Task: estimate the r2SCAN meta-GGA result for BeMgCd2Te2Se2 in Cmm2.
Answer: orientationally averaged electronic relative permittivity ε_r,∞ 6.290 and mean long-wavelength refractive index 2.508